Task: estimate the r²SCAN result for Pt₉Li₂Ag (P3̄m1, no. 164).
Answer: E_form -0.3 eV/atom

Q: What does r2SCAN+SOC give for As substituting for Se in CuGePSe (R3m) (1 in 13) (remark: doubtful: it includes the strain energy of another functional's geometry)?
A: The substitution energy E_sub is 1.0 eV.